First-principles data

formula  theory  d(ad–Co), shortest, most stable site [Å]  adatom height at the lowest-energy site, relative to the outermost atom of the clean surface [Å]  Bader charge in the most favourable adsorption site [e]  unsigned Hirshfeld spin moment of the adatom in its ground-state adsorption site [μ_B]
a single Cu adatom on Co(10-10)  RPBE  2.46  1.47  -0.02  0.09